Calculated properties

crystal; space group; system; theory; remark; result
NiFeSbI; P3m1, #156; -; r²SCAN; -; "density of states within about 0.2 eV of the Fermi level 0.897 states/eV per atom; mean Fermi velocity 2.766 10⁵ m/s; spin polarisation near the Fermi level -49.11 %; largest spin moment on one atom 2.286 μB"
VNb2ScB4; P1, #1; P1 ordering, 50% unlike pairs; revPBE; doubtful: it includes the strain energy of another functional's geometry; energy relative to the Amm2 order -18.39 meV/atom